Computed values

Within scalar-relativistic Hartree-Fock, an isolated pair of neutral N and Ar atoms (lowest electronic state found, spin-unrestricted) (remark: unlike r2SCAN's) is found to have an excess of α over β electrons at an interatomic distance of 1.8 Å of 3.
the reaction HCl* + O* → OH* + Cl* on Si-terminated PtSi(011) (axes b < a < c) was studied in optB88-vdW//rev-vdW-DF2 (remark: the same calculation in rev-vdW-DF2 missed its lab check; the surface itself rearranges; no saddle, as the path falls straight to the products; the top lies below the separated reactants or products), where its E_max(proposed path) − ΣE(separately adsorbed reactants) equals -0.25 eV.
missing N atom near the interface of a Si4O5N2 film on Si(001) (distance to interface 1 = 4.1 Å, in a-Si4O5N2, Si coordination number 3) was studied in hybrid DFT (HSE06) (remark: one site in one model; this method missed its lab check), where its isotropic part of the 29Si hyperfine tensor at the atom with the largest spin, charge state 0 equals -1037.8 MHz.
the aqueous cleavage of the Si-N bond of Si(NH2)2F-NHSiH3 (a cluster model of silicon nitride) by F⁻ (2 further explicit waters, etchant at 1 mol/L, associative path) was studied in ωB97M-V/C-PCM//B3LYP-D4 (remark: this method missed its lab check), where its G_rel of the reactant complex (RC) at 25 °C, with the infinitely separated reactants set to zero equals 28.2 kJ/mol, its relative Gibbs energy of TS1 (Si-O bond forming and H transfer, 25 °C, separated reactants taken as zero) equals 62.6 kJ/mol, its free energy of intermediate 1 (adduct) at 25 °C with respect to the separated reactants equals 30.8 kJ/mol, its Gibbs free energy of TS2 (2 H transfers) relative to the separated reactants at 25 °C equals 44.3 kJ/mol, its G(INT2, adduct) − G(separated reactants) at 25 °C equals -7.4 kJ/mol and its G(TS3, Si-F forming) − G(separated reactants) at 25 °C equals 56.5 kJ/mol.
Within r2SCAN+rVV10//rev-vdW-DF2, atomic fluorine adsorbed as a layer on Si-terminated Mo3Si(110) (lateral cell area: 1.35 nm²) (remark: not checked against measurements; the surface itself rearranges; at best metastable in rev-vdW-DF2; may be far too high, as forms that rebuild the surface were set aside) is found to have an average formation energy per adsorbed species at 20.0 per square nanometre, relative to F2 in the gas phase of -3.72 eV.
SrSnO3 crystallized in a perovskite lattice (equilibrium Pnma lattice, pseudocubic a, b, c from shortest to longest, single domain under constant strain at 0 K) was studied in DFT (PBEsol) (remark: not checked against measurements), where its large-signal permittivity along a over ±1 MV/cm equals 18.0, its field-induced polarization along a at 1 MV/cm equals 1.51 μC cm⁻² and its a-axis stored energy density U at 1 MV/cm equals 0.76 J/cm³.
Within HSE06 (relaxed in HSE06), an O vacancy holding one H in amorphous In-Ga-Zn oxide (In:Ga:Zn = 10:1:1) (remark: a learned potential made the glass; not checked against measurements; the RPA puts such levels lower in energy; leaves out sites that trap nothing; some of its traps are shallow in r2SCAN, and may ionise in a larger cell) is found to have a site-to-site variation (standard deviation) of the +1/-1 defect level of 0.35 eV and a transition energy E(+1/-1), standard deviation over sites, after any downhill jump in each charge state of 0.32 eV.
dissociative ionization of gaseous GaCl2Br into GaCl2 + Br⁺ + 2 e⁻ by electron impact was studied in B2GP-PLYP-D3(BJ)//ωB97X-D3(BJ) (remark: not checked against measurements), where its E_th (thermochemical, 0 K) equals 15.22 eV.
Within DFT (r2SCAN), GaAs (F-43m) with Ge on 3.12% of the As sites (6.9×10²⁰ cm⁻³) (periodic array of neutral dopants, at the undoped r2SCAN lattice, no spin-orbit coupling) (remark: the same calculation in HSE06 missed its lab check) is found to have a doping-induced increase in optical bandgap of 0.361 eV, a hole optical mass of 0.405 m0 and a Drude plasma frequency of 1.53 eV.
the electron-impact fragmentation of AsO2Cl gas into the cation AsO2⁺ and the atomic anion Cl⁻ was studied in CCSD(T)//ωB97X-D3(BJ) (remark: not checked against measurements), where its E_th (thermochemical, 0 K) equals 9.79 eV.
Within HSE06 on r2SCAN+rVV10 geometries, ZrO2:Y (Pca2₁, 6.25% cation-site substitution, 1.56% of O sites vacant for charge balance) (on a (111) polar-phase template at 0% epitaxial strain, in its own energetically favored orientation, one Zr30Y2O63 quasirandom configuration) (remark: not checked against measurements) is found to have a theoretical band gap E_g (counting any defect levels) of 4.84 eV.
Within rev-vdW-DF2//r2SCAN+rVV10, OH-terminated a-InGaZnO4 (rearranged) after substitution of Cl for 1.7 OH per nm² (A = 1.16 nm² per surface cell) (remark: one patch of a glass that a learned potential made) is found to have a modification-induced vacuum level shift, measured against the potential deep inside the slab of 0.61 eV.